Computed values

1. CdZn2STe2 in P3m1, neutral Cd vacancy, 24-atom cell, from the pure elements: PBEsol ΔEf 2.81 eV
2. Cu2SiSeTe2(010) slab in Cmc2_1, no. 36, 7.0 Å film: PBEsol surface formation energy 0.11 J m-2
3. Rb2MgMnF6 in P4/mmm, no. 123: PBEsol (remark: not the ground state) largest on-site spin moment 4.320 Bohr magnetons
4. BaGa2B2O7 in Cmcm, no. 63, neutral V_{B} defect, 24-atom cell: PBEsol+SOC total magnetization of the cell 2.999 Bohr magnetons, largest on-site spin moment 0.799 Bohr magnetons, maximum absolute local orbital moment 0.002 Bohr magnetons
5. Na2Li2IrO4(001) slab in C2/m, no. 12, 12.0 Å film: r2SCAN+rVV10 (remark: doubtful: it includes the strain energy of another functional's geometry) surface formation energy 0.56 J m-2
6. AgAlSiSe4 in I-4, no. 82, Mn_{Ag} defect, 1 in 5: r²SCAN unit-cell edge length a 5.774 Å, length of lattice vector c 10.33 Å, average bond length at the dopant site (4 nearest neighbors) 2.535 Å, per-atom volume change ΔV/V0 -0.625 %
7. MgHg2MnTe4 in P-4m2, no. 115: HISS computed Eg 1.32 eV
8. CsVS3(110) slab in P-1, no. 2, 9.9 Å film: LDA density of electronic states g(E) within roughly 0.2 eV on either side of the Fermi level 0.304 states/eV per atom, spin polarisation of the electronic states near the Fermi level -1.21 %, largest on-site spin moment 0.405 Bohr magnetons